DFT results

HfO2 [Pca21], Sr on Hf's site next to interstitial H | DFT-HSE06 | metastable transition level above valence band (0/-1) 0.99 eV | metastable transition level below conduction band (0/-1) 5.09 eV | metastable transition level above valence band (-1/-2) 5.86 eV | metastable transition level below conduction band (-1/-2) 0.22 eV | metastable transition level above valence band (-2/-3) 2.41 eV | metastable transition level below conduction band (-2/-3) 3.68 eV